Computed values

According to r2SCAN meta-GGA, FrK₄F₅ (C2/m) has an average Bader charge of Fr of 0.90 e, an average Bader charge of K of 0.88 e and an average Bader charge of F of -0.88 e.

At the r2SCAN+U level, NaLi₂Mn(CO₃)(PO₄) (P1̄) shows a magnetic moment per atom of 0.00 μB/atom.

At the r2SCAN+rVV10 level, C₆H₄Br₂S (P2₁/c) shows an E(VB) − E(VB−1) of 0.00 eV.

According to r2SCAN+rVV10, C5H17N2NaO11P2 (P-1) has a conduction-band density-of-states effective mass of 6.1 m_e, a CB effective density of states at 300 K of 3.8e+20 cm⁻³, a CB1–CB2 separation of 0.16 eV, a hole effective mass m_p* of 11 m_e, a hole DOS mass m_dh of 12 m_e and a valence band effective density of states N_v at 300 K of 1.1e+21 cm⁻³.

At the r2SCAN meta-GGA level, Ni₇Ge (Fm3̄m) shows an imaginary dielectric function ε_2 (interband only) at 3 eV of 11 and an imaginary dielectric function ε_2 (interband only) at 5 eV of 6.3.

According to r2SCAN meta-GGA, BaCaCu₂P₂ (P3̄m1) has a Re ε_r at 633 nm wavelength of 13 and a dielectric loss factor ε″ at 633 nm wavelength of 8.9.

At the r2SCAN meta-GGA level, ZrIn2 (Pnma) shows a Zr 4d partial density of states at the Fermi level per eV per Zr atom of 0.70, an In 5s partial density of states at the Fermi level per eV per In atom of 0.022 and an In 5p partial density of states at the Fermi level per eV per In atom of 0.14.

At the r2SCAN meta-GGA level, Y₁₀FeAl₃ (P6₃/mmc) shows a calculated band gap of 0.00 eV.

At the r2SCAN meta-GGA level, ScTiSb (I4/mmm) shows an average Bader charge of Sc of 1.43 e, an average Bader charge of Ti of 0.61 e and an average Bader charge of Sb of -2.04 e.

According to r2SCAN meta-GGA, L12 Fe3Al (Pm-3m) has an average Bader charge of Fe of -0.46 e and an average Bader charge of Al of 1.38 e.

At the r2SCAN meta-GGA level, La₂Zn₂InGa (P3m1) shows a L* value of 79, a CIE a* of 2, a colour coordinate b* of -5 and a CIELAB chroma of 6.

According to r2SCAN meta-GGA, Y₃CuAu₃ (Imm2) has a compression modulus of 89 GPa.

According to r2SCAN + SOC, RbNa3WO5 (C2/m) has a r2SCAN gap with SOC of 4.15 eV.

According to r2SCAN meta-GGA, Ba₂Ca₆Rh (Fm3̄m) has a compression modulus of 15 GPa.

At the r2SCAN meta-GGA level, LaRhO₃ (lanthanum rhodate) (Cmcm) shows a r2SCAN band gap before spin-orbit correction of 0.90 eV. In experiments on LaRhO3 (Pnma), the band gap is 1.6 eV.

At the r2SCAN meta-GGA level, InCr3Te3 (P63/m) shows a spacing between the uppermost valence band and the next one of like spin of 0.03 eV.